Computed values

LAK gives the (100) face of NaNO2 (space group #44) (d_slab = 8.9 Å) an electron affinity of 3.0 eV.

DFT-PBEsol predicts that a tin atom occupying an aluminum lattice site (next to 4 Pt) in intermetallic Pt3CuAl8 (space group #65) (1 out of 16) has a density of states within about 0.4 eV of the Fermi level of 0.366 states/eV per atom.

SevenNet-l3i5 (machine-learned potential) predicts that InSn (space group C2/m) has a volume of 28 Å³/atom.

PET-MAD-S 1.6+D3(BJ) (machine-learned potential) predicts that ZnCdSiS4 (space group #74) has a shear modulus (Hill average) of 26.56 GPa, a Young's modulus (Hill average) of 72.22 GPa, a highest zone-centre vibration of the computed cell of 443.8 cm⁻¹, a Poisson's ratio (Hill average) of 0.360, a longitudinal speed of sound in a polycrystal of 5.405 km/s and a transverse speed of sound in a polycrystal of 2.530 km/s.

DFT-HSE06 gives a sheet of MgSn5O6 (remark: doubtful) an ionization potential of 6.0 eV.

DFT-PBE predicts that the (100) surface of BaSeO4 (space group Pnma) (13.7 Å film) has an ionization potential of 5.7 eV.

DFT-r2SCAN gives HgCd4Te3Se2 (space group #44) a mean distance from Se to its 4 nearest neighbours of 2.688 Å.

DFT-PBEsol predicts that the barium zirconium tin oxide Ba2ZrSnO6 (space group #123) has a lattice constant a of 4.175 Å, a lattice constant c of 8.278 Å, a density of 6.683 g/cm³, a mean distance to the nearest neighbour of 2.243 Å and a mean distance from Sn to its 6 nearest neighbours of 2.075 Å.

DFT (LDA) gives the (0001) surface of beta-Sn3N4 (space group P63/m) (3.4 Å film) an electron affinity of 5.2 eV.

revPBE+D3(BJ) predicts that the (11-20) face of ilmenite-type LiAsO3 (d_slab = 9.6 Å) has an ionization potential of 7.4 eV.

DFT-PBE predicts that the (11-20) face of ordered Sc0.5In0.5N (space group #166) (d_slab = 9.8 Å) has an electron affinity of 3.7 eV.

HSE06@PBE gives Al2TeSe (space group R3m) a theoretical widest gap near the Fermi level of 1.368 eV and a theoretical gap between filled and empty levels of 1.368 eV.

DFT-PBEsol gives the (001) face of diamond cubic Si (space group #227) (film thickness: 5.4 Å, termination: H) a distance between the film's outermost nuclei other than H of 4.026 Å and a shortest distance between two atoms other than H of 2.341 Å.

optB88-vdW predicts that the niobium tin sulfide NbSnS4 (space group #10) has a volume of 22 Å³/atom.

PBE+D3(BJ) gives a two-dimensional (2D) nanosheet of BiTeI (space group #156) (1-layer slab) a formation energy of -0.4 eV/atom.

r2SCAN+D4 predicts that the (11-20) face of 2H-InCuO2 (space group #194) (d_slab = 8.4 Å) has an ionization potential of 4.6 eV.

PBE+D3(BJ) gives ordered CdS0.5Se0.5 (space group #115) a volume of 27 Å³/atom.

DFT-PBEsol gives a silicon atom occupying a nitrogen lattice site (site 3 of 6) in ordered In0.5Ga0.5N (space group #156) (1 out of 18) a substitution energy of 3.8 eV.

HSE06@PBE predicts that a neutral S-on-Pt antisite in a sheet of HfZrPtS6 (36-atom cell) (remark: doubtful) has an ionization potential of 6.9 eV.

DFT-PBE gives cubic BAs (space group #216) a theoretical widest gap near the Fermi level of 1.201 eV and a theoretical gap between filled and empty levels of 1.201 eV. Experimentally, BAs (F-43m) has a band gap of 1.82 eV (zincblende).

DFT-PBE predicts that the (100) face of manganese arsenide MnAs (space group #62) (d_slab = 10.8 Å) has a work function of 4.7 eV.

DFT-PBE predicts that the tantalum tungsten nitride Ta2W3N5 (space group #187) has a density of states within about 0.4 eV of the Fermi level of 0.385 states/eV per atom.

PBE+D3(BJ) predicts that a two-dimensional (2D) nanosheet of VSeTe (space group #164) (number of layers: 3) has a mean distance to the nearest neighbour of 2.552 Å, a height between the outermost atoms of 16.30 Å and a mean spacing of the layers of 6.476 Å.

DFT-r2SCAN gives a neutral selenium vacancy defect (next to 1 Hf, 3 Se and 3 Zr) in ordered Hf0.5Zr0.5Se2 (space group #166) (24 atoms/cell) a density of states within about 0.4 eV of the Fermi level of 0.377 states/eV per atom.

rev-vdW-DF2 gives Pb2SnGeS4 (space group Pm) a lattice constant a of 4.291 Å, a lattice constant b of 4.005 Å, a lattice constant c of 11.33 Å, a density of 6.262 g/cm³, a mean distance to the nearest neighbour of 2.585 Å and a β of the conventional cell of 90.22 °.

MACE-MPA-0 (machine-learned potential) predicts that the (100) face of PtIrGeSi (space group #31) (d_slab = 10.8 Å) has a surface energy of 1.5 J/m2.

PET-OMat-S (machine-learned potential) predicts that the copper aluminum telluride CuAlTe2 (space group #122) has a formation energy of -0.3 eV/atom.

PBE+D3(BJ) predicts that ordered Sb2S1.5Te1.5 (space group #8) has a lattice constant a of 19.43 Å, a lattice constant b of 4.081 Å, a lattice constant c of 7.043 Å, a density of 5.793 g/cm³, a mean distance to the nearest neighbour of 2.778 Å and a β of the conventional cell of 97.30 °.

DFT-PBEsol predicts that a titanium atom occupying an indium lattice site in copper indium fluoride CuInF4 (space group #12) (1 out of 5) has a theoretical gap between filled and empty levels of 0.000 eV.

DFT-PBE predicts that the (11-20) surface of CsRbH2 (space group R-3m) (4.4 Å film) has an electron affinity of 0.9 eV.

SevenNet-0 (machine-learned potential) gives the (001) face of tantalum niobium carbide TaNb2C3 (space group #71) (d_slab = 19.0 Å) a surface energy of 2.7 J/m2.

PBE+SOC predicts that the (001) face of FeSi-type BeAu (d_slab = 11.6 Å) has a work function of 4.8 eV.